DFT results

| Compound | Symmetry | Method | Density [g/cm³] | Energy above competing phases [meV/atom] | Cohesive energy [eV/atom] | lab value |
|---|---|---|---|---|---|---|
| scheelite-type CaSeO4 | - | r2SCAN+rVV10 | 4.15 | -124 | 4.60 | density = 3.93 g/cm³ (tetragonal) |
| In2Ti2O7 | C2/m | r2SCAN | 4.82 | 33 | 5.72 | - |